- Mo2Re (Fmmm): PET-OMAD-S (machine-learned potential) (remark: without LO-TO splitting) highest Γ-point phonon frequency 238 1/cm
- WGeSi (I4mm): PET-OMat-S (machine-learned potential) (remark: without LO-TO splitting) highest Γ-point phonon frequency 349 1/cm
- Fe5Co4Ni (P4/mmm): GGA-PBEsol (remark: without LO-TO splitting) highest Γ-point phonon frequency 278 1/cm
- NiZnInSb (P3m1): GGA-PBE (remark: without LO-TO splitting) highest Γ-point phonon frequency 212 1/cm
- PdNiSi2 (Pmn2_1): GGA-PBE (remark: without LO-TO splitting) highest Γ-point phonon frequency 417 1/cm
- In2S2Se (C2): PET-OMat-S (machine-learned potential) (remark: without LO-TO splitting) highest Γ-point phonon frequency 300 1/cm
- NaSbO2 (C2/c): MACE-MPA-0 (machine-learned potential) (remark: without LO-TO splitting) highest Γ-point phonon frequency 561 1/cm
- In4AlAs5 (I-4m2): PET-OMat-S+D3(BJ) (machine-learned potential) (remark: without LO-TO splitting) highest Γ-point phonon frequency 341 1/cm
- FeCo2Si6 (P-3m1): PET-OMat-S (machine-learned potential) (remark: without LO-TO splitting) highest Γ-point phonon frequency 356 1/cm
- Hg2ZnTe3 (Imm2): PBE+D3 (remark: without LO-TO splitting) highest Γ-point phonon frequency 184 1/cm
- MgZnSe2 (R3m): GGA-PBE (remark: without LO-TO splitting) highest Γ-point phonon frequency 281 1/cm
- Na3Ag2Cl5 (Immm): PET-OMat-S (machine-learned potential) (remark: without LO-TO splitting) highest Γ-point phonon frequency 203 1/cm
- AgCuIn4 (I422): GGA-PBE (remark: without LO-TO splitting) highest Γ-point phonon frequency 161 1/cm
- CdMnS2 (Pmn21): SevenNet-l3i5 (machine-learned potential) (remark: without LO-TO splitting) highest Γ-point phonon frequency 286 1/cm
- SnGeSTe (R3m): GGA-PBEsol (remark: without LO-TO splitting) highest Γ-point phonon frequency 194 1/cm
- Cd2HgS2Te (P3m1): PET-MAD-S 1.6 (machine-learned potential) (remark: without LO-TO splitting) highest Γ-point phonon frequency 279 1/cm
- Ru4CoNiAl6 (Cmmm): SevenNet-0 (machine-learned potential) (remark: without LO-TO splitting) highest Γ-point phonon frequency 330 1/cm
- TaNb3O8 (Cmmm): SevenNet-l3i5 (machine-learned potential) (remark: without LO-TO splitting) highest Γ-point phonon frequency 606 1/cm
- YNbO4 (P2/c): MACE-MPA-0 (machine-learned potential) (remark: without LO-TO splitting) highest Γ-point phonon frequency 756 1/cm; vs experiment: YNbO4 (M fergusonite (monoclinic), C2/c): highest zone-centre phonon = 832 cm⁻¹ (Raman-active modes only, Raman spectroscopy)
- GeBiSbTe4 (R3m): LDA (remark: without LO-TO splitting) highest Γ-point phonon frequency 168 1/cm
- Ge2NBr (Pmn2_1): rVV10 (remark: without LO-TO splitting) highest Γ-point phonon frequency 562 1/cm
- Ta2NbC3 (Immm): PET-OMat-S (machine-learned potential) (remark: without LO-TO splitting) highest Γ-point phonon frequency 609 1/cm
- Nb2W3 (Fmmm): MACE-MPA-0 (machine-learned potential) (remark: without LO-TO splitting) highest Γ-point phonon frequency 216 1/cm
- LiSbTe2 (P-3m1): GGA-PBE (remark: without LO-TO splitting) highest Γ-point phonon frequency 233 1/cm